Calculated properties

formula, symmetry, case, method, remark, result
CuAu, P4/mmm, fixed CuIn cell, PBEsol, doubtful, average electron speed at the Fermi level 8.923 10⁵ m/s
Se, C2/m, at p = 2 GPa, PBE+D3, -, average electron speed at the Fermi level 6.406 10⁵ m/s
WSi2, Fm-3m, -, PBE, doubtful, average electron speed at the Fermi level 4.576 10⁵ m/s
MgGePAs, R3m, -, r²SCAN, doubtful, average electron speed at the Fermi level 3.066 10⁵ m/s
TiWN2, P-3m1, at p = 15 GPa, LAK, doubtful, average electron speed at the Fermi level 4.144 10⁵ m/s
hexagonal close-packed Zn, -, "+2% [0001] uniaxial strain, lateral dimensions fixed", TPSS, doubtful, average electron speed at the Fermi level 14.57 10⁵ m/s
HfCrN2, P-6m2, fixed HfTiN2 cell, LAK, doubtful, average electron speed at the Fermi level 2.779 10⁵ m/s
Mg2TlIn, F-43m, -, rSCAN, doubtful, average electron speed at the Fermi level 10.03 10⁵ m/s
HgTe, P6_3/mmc, -, LDA, -, average electron speed at the Fermi level 3.707 10⁵ m/s
Sb, Pm-3m, -, WC, -, average electron speed at the Fermi level 15.73 10⁵ m/s
AgInSSe, P3m1, fixed AuInSSe cell, PBE+D3(BJ), -, average electron speed at the Fermi level 2.759 10⁵ m/s
AgNiCu2, P4mm, fixed CoNiCu2 cell, RPBE, -, average electron speed at the Fermi level 6.034 10⁵ m/s
InAlNSb, R3m, -, r²SCAN, doubtful, average electron speed at the Fermi level 4.285 10⁵ m/s
WC-type VN, -, uniaxial strain ε = +1% along [1-100], LDA, -, average electron speed at the Fermi level 2.522 10⁵ m/s; strain energy 1.584 meV per atom; axial stress under uniaxial loading (tensile positive) 6.029 GPa
PtHg2, P4/mmm, +3% uniaxial strain along [110], vdW-DF2, doubtful, average electron speed at the Fermi level 9.948 10⁵ m/s
Te, Pm-3m, -2.4% biaxial strain parallel to (001), PBE, -, average electron speed at the Fermi level 15.26 10⁵ m/s; average in-plane stress (σxx + σyy)/2 (tensile > 0) -2.835 GPa
inverse Heusler Mn2RuSi, F-43m, -, r²SCAN, -, average electron speed at the Fermi level 3.307 10⁵ m/s; max. atomic spin moment ms 3.722 μB
ZrN, P6_3/mmc, input structure in space group P-3m1, PBEsol, doubtful, average electron speed at the Fermi level 4.724 10⁵ m/s
hcp Ir, P6_3/mmc, +3% biaxial strain parallel to (11-20), PBE, doubtful, average electron speed at the Fermi level 4.940 10⁵ m/s
cubic ReO3, Pm-3m, +1.5% biaxial strain in the (110) plane, WC, -, average electron speed at the Fermi level 8.581 10⁵ m/s; strain energy 8.253 meV per atom; average in-plane stress (σxx + σyy)/2 (tensile > 0) 6.472 GPa
Li2InMg, Fm-3m, at p = 2 GPa, WC, doubtful, average electron speed at the Fermi level 10.19 10⁵ m/s
Fe3Au, Pm-3m, -, PBE, doubtful, average electron speed at the Fermi level 3.044 10⁵ m/s
AgInSe2, P3m1, -, PBE, doubtful, average electron speed at the Fermi level 2.376 10⁵ m/s
AgTiS2, R3m, fixed AgZrS2 cell, PBE, -, average electron speed at the Fermi level 2.190 10⁵ m/s; max. atomic spin moment ms 0.654 μB